formula	symmetry	system	functional	remark	E_f [eV]
Nb₂VCN₂	P3m1, No. 156	Va_V⁰ defect (next to 6 N), 48-atom cell, from the pure elements	DFT (r2SCAN)	-	2.3
ZrVO₄	P2/c, No. 13	Cuᵢ⁰ defect, 24-atom cell, from the pure elements	DFT (r2SCAN)	-	3.2
In₂Ga₂S₃Te	P3m1, No. 156	v_In⁰ defect (site 1 of 2), 32-atom cell, from the pure elements	DFT (LDA)	doubtful: it includes the strain energy of another functional's geometry	3.4
PdAu₂Al₆	C2/m, No. 12	v_Au⁰ defect, 45-atom cell, from the pure elements	optB88-vdW	doubtful: it includes the strain energy of another functional's geometry	2.4
Pt₂S₃Se	-	S_Se⁰ defect in a sheet, 36-atom cell, from the pure elements	DFT (LDA)	doubtful: it includes the strain energy of another functional's geometry	-0.2
Cu2PdSiTe4	I-42m	neutral Cu-on-Si antisite, 32-atom cell, from the pure elements	DFT (r2SCAN)	-	0.3
Sn₂SSe₃	Pmn2₁, No. 31	v_S⁰ defect, 24-atom cell, from the pure elements	r2SCAN+D3(BJ)	-	1.8
YPd₄Zn₈	C2/m, No. 12	Zn_Pd⁰ defect, 26-atom cell, from the pure elements	DFT-PBEsol	-	0.8